{"formula": "clean W(110) surface", "case": "reaction SiH(NMe2)3 → Si(NMe2)3* + H* (SiH(NMe2)3 = tris(dimethylamino)silane) at a full inhibitor layer of aniline (bound by aniline → C6H6N* + ½ H2; 2.0 per nm²), less one molecule per cell,, 1.48 nm² cell, gas at 10 Pa", "xc": "transition-state theory on rev-vdW-DF2//r²SCAN+rVV10", "remark": "not checked against measurements; from a constrained structure, not a true saddle; with estimated vibrations", "decadic logarithm of the reverse reaction rate constant, k in s⁻¹, at 250 °C": 9.9, "log10 of the probability of reaction per gas-surface collision at 250 °C": 0.0}
{"formula": "the gas-phase dissociative electron attachment e⁻ + PGMEA → CH3OCH2CHCH3⁻ (as loosely held pieces) + OAc", "case": "parent molecule: 1-methoxy-2-propyl acetate", "xc": "PBE0-D3(BJ)//ωB97X-D3(BJ)", "remark": "not checked against measurements", "0 K thermochemical limit for the reaction [eV]": 2.63}
{"formula": "amorphous InGaZnO4", "case": "Ga atom (bonded to 4 O; 2.55 Å from the defect) at an O vacancy holding two H (charge 0; as one H on metal and a hydroxyl; the missing O was bonded to 3 In; nearest metals In at 2.0 Å, In at 2.1 Å, In at 2.3 Å, Zn at 3.0 Å and Zn at 3.2 Å)", "xc": "r2SCAN", "remark": "not checked against measurements; a learned potential made the glass; it may ionize in a larger cell; includes a lasting rearrangement of the glass; with the core hole its sign may differ", "initial-state ΔBE(Ga 1s) vs. the Ga mean in the defect-free film [eV]": 0.04, "Ga 1s binding energy shift in the initial-state approximation, relative to the same atom without the defect [eV]": 0.17}
{"formula": "β-ZrF4 (100) surface", "case": "reaction Zr(acac)4* → Zr vacancy + Zr(acac)4(g) at a top Zr atom (originally bonded to 6 F), 1.54 nm² cell", "xc": "rev-vdW-DF2//r²SCAN+rVV10", "remark": "not checked against measurements; a state may be metastable; crowded by its periodic images", "desorption energy of the volatile etch product [eV]": 2.89}
{"formula": "zinc-blende GeSi", "sg": "F-43m", "case": "N dopant on a Ge site, ordered model, neutral, 1 unpaired electron, N relaxed off the site, 1e20 defects/cm³", "xc": "HSE06 (partly with r²SCAN force constants) + T-matrix and Boltzmann transport", "remark": "the same calculation in r2SCAN missed its lab check; leaves out scattering by the defect's spin or reorientation; from a small supercell, whose images affect the defect strongly; the real, disordered material conducts heat much less well", "lattice thermal conductivity κL at 300 K in the mass-only approximation for defect scattering [W m⁻¹ K⁻¹]": 88.6, "lattice thermal conductivity at 300 K with defect scattering from force-constant changes only [W m⁻¹ K⁻¹]": 47.9}
{"formula": "SiH2SiH2 adsorbed on Si/Ti-terminated C54-TiSi2(131) (axes a < b < c)", "xc": "rev-vdW-DF2", "remark": "this method missed its lab check; some starts fell apart, so it may be short-lived", "reaction energy of formation from gaseous SiH4 and gaseous H2 [eV]": -1.60}
{"formula": "Mo(CO)6(ads) on O-precovered Mo(110) with an O areal density of 9.1 × 10^14 cm⁻²", "case": "1.75 nm² cell", "xc": "rev-vdW-DF2", "q_Bader(ads) [e]": -2.52, "adsorption-induced work function change [eV]": 0.08, "maximum harmonic vibrational wavenumber of the adsorbate [1/cm]": 2065}
{"formula": "subsurface B_i in CuAl2(001) (θ phase, Al termination)", "case": "1.4 B atoms/nm², most stable site up to 2.15 Å deep", "xc": "RPBE on rescaled rev-vdW-DF2 geometries", "remark": "the same calculation in rev-vdW-DF2 missed its lab check on pure metals", "B absorption energy E_abs referenced to gas-phase BH3 − 3/2 H2 (negative values are exothermic) [eV]": 0.53, "E_rel with respect to B_ads [eV]": 0.49}
{"formula": "PdBi", "sg": "P6_3/mmc", "xc": "PBEsol + Boltzmann transport with electron-phonon scattering", "remark": "the same calculation in r2SCAN missed its lab check on Hall coefficients for a constant mean free path", "ordinary RH at 295 K (H ∥ a, low-field limit, negative if electron-like) [×10⁻¹⁰ m³/C]": -0.859, "low-field ordinary Hall coefficient RH at 295 K for B ∥ c [×10⁻¹⁰ m³/C]": -1.88, "direction-averaged ordinary low-field Hall coefficient RH at 295 K (negative for electrons) [×10⁻¹⁰ m³/C]": -1.20, "phonon-limited Hall mobility at 295 K from direction-averaged transport coefficients [cm²/Vs]": 11}
{"formula": "fluorinated monoclinic ZrO2(-111), with 18.0 F per nm²", "case": "etch step *ZrF4 + HCl(g) → *ZrF4-Cl + H (on 1 O) (HCl splitting its H-Cl bond), at a site with one Zr that starts bonded to O at 1.97, O at 1.99, O at 2.24, F at 2.02, F at 2.07, F at 2.16 and F at 2.36 Å, 1.33 nm² cell", "xc": "rev-vdW-DF2//r²SCAN+rVV10", "remark": "not checked against measurements; the surface is metastable, as it has a lower form", "initial-state adsorption energy Ead (negative for binding) [eV]": -0.33}
{"formula": "Si-Ge bond breaking by HF2⁻(aq) in SiGe modeled as a SiH2(GeH3)-GeH3 cluster", "case": "3 further explicit waters, etchant at 1 mol/L, associative path", "xc": "DLPNO-CCSD(T)/CBS//B3LYP-D4 plus ωB97M-V/SMD solvation", "remark": "this method missed its lab check", "complexation free energy at 25 °C (reactant complex minus separated reactants) [kJ mol⁻¹]": 32.9, "G(TS1) − G(separated reactants) for Si–F formation at 25 °C [kJ mol⁻¹]": 63.6, "Gibbs energy change from the separated reactants to the first intermediate (adduct) at 25 °C [kJ mol⁻¹]": 60.4, "Gibbs free energy of the second intermediate (bond cleaved, new group on the central atom) relative to the separated reactants at 25 °C [kJ mol⁻¹]": 80.7, "ΔG‡ of TS3 for Si–F formation with H transfer at 25 °C, measured from the separated reactants [kJ mol⁻¹]": 88.2, "relative Gibbs energy of IM3 at 25 °C (bond broken, new group bound to the center, separated reactants = 0) [kJ mol⁻¹]": 88.0}
{"formula": "amorphous In-Ga-Zn oxide (In:Ga:Zn = 1:1:2)", "case": "O atom (bonded to 1 In and 2 Zn at 1.94 to 2.17 Å), defect-free, quenched sample 1", "xc": "LAK on r²SCAN geometries", "remark": "such values missed their lab check; a learned potential made the glass", "C_Q(¹⁷O) [MHz]": 4.08}
{"formula": "one zirconium atom on an unsupported 1H-MoS2 monolayer with a pair of sulfur vacancies stacked directly above one another in the two faces", "case": "at the transition state for passing through", "xc": "r²SCAN+rVV10", "energy cost of deforming the sheet [eV]": 5.27}
{"formula": "titanium monoaluminide", "sg": "P4/mmm", "case": "hydrogen trapped by the aluminum vacancy, H next to 4 Ti", "xc": "r2SCAN", "remark": "run without spin, though r2SCAN would give the crystal moments; rough, from a coarse k-mesh", "relaxation volume ΔV_rel [Å^3]": -3.5}
{"formula": "elemental silicon", "sg": "Fd-3m", "case": "Si knock-on, bonded to 4 Si, 144-atom cell at 0 K, kicked about 3° off [221], 19° from pointing at a bonded neighbour, on a line that passes 0.8 Å from the Si atom 2.2 Å ahead, one trajectory after a recoil of 15.7 eV", "xc": "r²SCAN molecular dynamics", "time to peak potential energy [fs]": 91.2, "PKA displacement at the potential energy maximum [Å]": 2.31, "Si–Si distance of closest approach in the simulation cell [Å]": 1.66}
{"formula": "amorphous In-Ga-Zn-O (In:Ga:Zn = 1:3:2)", "case": "Ga atom (with a share of the trapped electrons; neighbours O at 1.83, 1.86 and 1.92 Å; nearest metal Ga at 2.40 Å; 1.61 Å from the defect) at an O vacancy holding one H (charge -1; as H on metal; the missing O was bonded to 3 Ga; nearest metals Ga at 1.6 Å, Ga at 1.8 Å, Ga at 2.1 Å, Ga at 3.4 Å and Ga at 3.6 Å)", "xc": "r2SCAN", "remark": "such values missed their lab check; a learned potential made the glass; metals trap two of the electrons, and in HSE06 such forms are almost never as stable as charge +1", "gallium-71 quadrupolar coupling C_Q [MHz]": -24.3, "asymmetry ηQ of the quadrupole coupling tensor": 0.61}
{"formula": "a Si vacancy near the interface of pseudomorphic Si0.5Ge0.5 on Si(001)", "case": "2.0 Å into the Si from interface 1, at a site bonded to 4 Si", "xc": "HISS", "remark": "one site in one model; a nearby site is lower; a lower state of another sort isn't counted; the same calculation in HSE06 missed its lab check", "E(0/-2) − EV, with EV of Si0.5Ge0.5 [eV]": 0.44}
{"formula": "α-quartz silicon(IV) oxide", "case": "Os dopant on a Si site, net spin 0 μB at charge 0 and 1 μB at charge -1, in a metastable form at charge -1", "xc": "HSE06 + one-dimensional multiphonon theory", "remark": "the spin is unsure; a lower electronic state was found; the carrier changes its orbital on the way; from an extrapolated curve; depends on where the coupling is taken; such values missed their lab check badly, and real capture can be far faster", "electron-capture cross section of the 0 charge state at 300 K, direct multiphonon process [cm²]": 2.7e-17, "electron-capture cross section of the 0 charge state at 150 K, direct multiphonon process [cm²]": 2.4e-17, "electron-capture cross section of the 0 charge state at 450 K, direct multiphonon process [cm²]": 3e-17, "electron capture coefficient Cn at 300 K by direct multiphonon capture, initial charge state 0 [cm³/s]": 4.6e-10, "Eσ for electron capture near 300 K, initial charge state q = 0 [eV]": 0.01}
{"formula": "monoclinic hafnium(IV) oxide", "case": "Sc dopant on a Hf site adjacent to H in an interstitial position, net spin 1 μB at charge -1 and 0 μB at charge -2", "xc": "DD-r²SCAN", "remark": "one charge is never the lowest (negative U); the pair isn't bound at some charges; one vibration describes it poorly; the carrier changes its orbital on the way; the host also self-traps holes; such barriers missed their lab check, and real ones can be far lower", "height of the crossing point above the initial-state minimum in the configuration coordinate diagram, hole capture at q = -2 [eV]": 1.30, "Marcus barrier for hole capture in charge state -2 [eV]": 0.07}
{"formula": "gaseous ZrMe(OMe)", "case": "name: methoxo(methyl)zirconium", "xc": "B2GP-PLYP-D3(BJ)//ωB97X-D3(BJ)", "remark": "not checked against measurements; spin-contaminated", "vertical detachment energy of the anion [eV]": 0.63}
{"formula": "H interstitial impurity inside a free-standing octahedral (1T) ZrS2 monolayer", "xc": "r²SCAN+rVV10", "remark": "the same atoms are lower as another defect; such values missed their lab check", "transition level (+1/−1) above Ev [eV]": 1.02, "transition level (+1/−1) below Ec [eV]": 0.52, "position of the +1/-1 defect transition level relative to E_vac [eV]": -5.78}
{"formula": "carbon", "sg": "Fd-3m", "case": "N at a substitutional site adjacent to H in an interstitial position, in its lowest form at each charge", "xc": "HSE06", "donor level (+1/0) above Ev [eV]": 0.82, "pressure coefficient of ε(+1/0) − EV [meV/GPa]": 1, "d(EC − ET)/dp, +1/0 level [meV/GPa]": 5}
{"formula": "Ta-O bond breaking by HF2⁻(aq) in Ta2O5 modeled as a TaO(OH)2-OTaO(OH)2 cluster", "case": "3 further explicit waters, etchant at 1 mol/L, a path on which the metal first binds the new group", "xc": "LC-ωPBE-D3(BJ)/SMD//B3LYP-D4", "remark": "this method missed its lab check; includes the metal's uptake of water; the metal may hold too few waters; forms with a further bridge, which can be much lower, were left out", "ΔG of INT3 vs. separated reactants (bond intact, new ligand other than H2O on the metal, 25 °C) [kJ mol⁻¹]": -130.3, "Gibbs free energy change from the separated reactants to the product complex at 25 °C [kJ mol⁻¹]": -101.6}
{"formula": "β-Si3N4(0001) with 6.0 NH2 and 6.0 NH per nm²", "case": "surface N atom (bonded to 2 H and Si, and to Hf of the adsorbate; 0.1 Å above the adsorbate-free surface's top heavy atom) beside the adsorbed product of the step N-Hf(NMe2)3* + NH3 → N-Hf(NH2)(NMe2)2* + HNMe2 (earlier: Hf(NMe2)4 binds at N-H and loses NMe2 as HNMe2), coverage 0.67 per nm²", "xc": "r²SCAN ΔSCF on r²SCAN+rVV10 geometries", "remark": "its lab check passed, but had no case like this; the product may have lower forms", "nitrogen 1s ionisation energy referred to the adsorbate-free surface's vacuum level after calibration against a single measured line [eV]": 402.63, "binding energy offset of the nitrogen 1s photoemission peak from the substrate's own peak [eV]": 2.21, "N 1s core-level shift excluding final-state screening, relative to the same line of the substrate [eV]": 1.45, "final-state relaxation term in BE(N 1s) − BE(substrate N 1s) [eV]": 0.76}
{"formula": "monoclinic (P21/c) ZrO2 with Mo on 12.5% of the cation sites and compensating vacancies on 6.25% of the cation sites", "case": "stress-free, one quasi-random Zr26Mo4O64 cell", "xc": "r2SCAN", "remark": "not checked against measurements", "energy relative to the polar orthorhombic Pca2_1 phase [meV per formula unit]": -46.4}
{"formula": "bare Ru(0001)", "case": "C atom (in C4H11OSi; bonded to 3 H and C) of reacted SiMe3(OEt) (split into C4H11OSi (on Ru) and CH3 (on Ru)), coverage 0.99 per nm²", "xc": "PBEsol ΔSCF on r²SCAN+rVV10 geometries", "remark": "its lab check passed, but had no case like this; other products may be lower; the hole is probably overscreened in this small cell; a charge-transfer final state, so the main line may lie higher", "BE(C 1s) relative to the Fermi edge with single-line experimental calibration [eV]": 284.82}
{"formula": "CH2NC adsorbed on Sc/Si-terminated ScSi(010) (axes c < a < b)", "xc": "r²SCAN+rVV10//rev-vdW-DF2", "remark": "the same calculation in rev-vdW-DF2 missed its lab check", "energy of formation from CH4(g), NH3(g) and H2(g) [eV]": 3.34}
{"formula": "a (110) superlattice of perovskite SrTiO3 and CaZrO3", "case": "1 and 1 cation planes in turn, stress-free, space group Ccc2, pseudocubic axes a ≤ b, single domain at 0 K and fixed strain", "xc": "LDA", "remark": "the same calculation in r2SCAN+rVV10 missed its lab check; the cell is polar, so this may be a frozen ferroelectric's response; omits the quantum motion that keeps real SrTiO3 non-polar", "dielectric constant perpendicular to the layers from a finite difference between ±1 MV/cm": 50.0, "field-induced out-of-plane polarization at 1 MV/cm [μC/cm2]": 4.34, "energy-storage density W at E = 1 MV/cm (E ⊥ layers) [J/cm³]": 2.16}
{"formula": "single interstitial Ba atom in a-InGaZnO4", "case": "Fermi level at mid-gap", "xc": "PBEsol on r²SCAN geometries", "remark": "not checked against measurements; a learned potential made the glass", "preferred charge state [e]": 2}
{"formula": "gaseous AlCpCl2", "case": "10 Pa in 100 Pa of N2", "xc": "unimolecular rate theory on ωB97M-V//PBE0-D3(BJ)", "remark": "this method missed its lab check on main-group rates", "lg(k_upper / s⁻¹) at 100 °C, one-step unimolecular decomposition, sum over channels": -29.3, "lg(k_upper / s⁻¹) at 200 °C, one-step unimolecular decomposition, sum over channels": -19.0, "lg(k_upper / s⁻¹) at 300 °C, one-step unimolecular decomposition, sum over channels": -12.4, "lg(k_upper / s⁻¹) at 400 °C, one-step unimolecular decomposition, sum over channels": -7.7, "temperature at which the upper bound on the total single-step unimolecular decomposition rate constant reaches 0.01 s⁻¹ [°C]": 585}
{"formula": "H interstitial in an amorphous In-Zn mixed oxide (In:Zn = 1:1 by moles of metal)", "case": "162-atom sample no. 3, Fermi level at the conduction band minimum, against ½H2", "xc": "r2SCAN", "remark": "a learned potential made the glass; the activation energy is too high, to judge by measurements", "sum of the lowest formation energy and the long-range migration barrier, charge +1 [eV]": -0.28}
{"formula": "Sn_5 on hydroxylated α-Al2O3(0001) (15.3 bridging OH nm⁻²)", "case": "lowest form found, unreacted with the surface", "xc": "PBEsol", "remark": "the same calculation in r2SCAN+rVV10 missed its lab check", "island binding energy per atom with respect to well-separated adatoms (> 0 if bound) [eV]": 1.62, "fragmentation energy, N → 3 + 2 atoms, both fragments adsorbed [eV]": 3.05}